DFT results

Crystal; Space group; System; Theory; Result
HfTaSe4; -; nanosheet; DFT-r2SCAN; work function φ 4.94 eV
hexagonal TaAlCo6; P-6m2, no. 187; -; MS2; "mean density of states in a window of roughly ±0.2 eV centred on EF 0.695 states/eV per atom; spin polarization ratio near the Fermi energy -57.76 %; highest spin magnetic moment among all atomic sites 1.279 Bohr magnetons"